Simulation summary

compound  system  functional  remark  harmonic frequency ω [cm⁻¹]
(101) surface of α-cristobalite SiO2 with 4.9 Q³ silanols/nm²  band of the antisymmetric Hf-Cl stretch of Cl bonded to Hf (one mode per cell) at the reacting site before the step O-HfCl3* + iPrOH → O-HfCl2(OiPr)* + HCl (earlier: HfCl4 binds at O-H and loses Cl as HCl), 1.6 nm² supercell  rev-vdW-DF2  such values missed their lab check in r2SCAN+rVV10; less sure, as it couples to atoms that were held  348